| crystal | space group | method | computed energy gap [eV] | lab value |
|---|---|---|---|---|
| MgAlB4 | P6/mmm | HSE06 | 0.00 | MgAlB4 (phase not stated): band gap = 0 eV (a metal, no gap) |
| La8Al2Sb2SeS3 | C2/m | LDA | 0.00 | - |